{"formula": "(101) surface of α-cristobalite SiO2 with 4.9 Q³ silanols/nm²", "case": "band of the torsion of OH bonded to Si (one mode per cell) at the reacting site before the step Hf-O-H* + HfCl4 → Hf-O-HfCl3* + HCl (earlier: HfCl4 binds at O-H and loses Cl as HCl, then H2O replaces the grafted group's Cl with OH, releasing HCl (three times)), 1.6 nm² cell", "xc": "r²SCAN+rVV10", "remark": "such values missed their lab check in r2SCAN+rVV10", "harmonic wavenumber [cm^-1]": 814}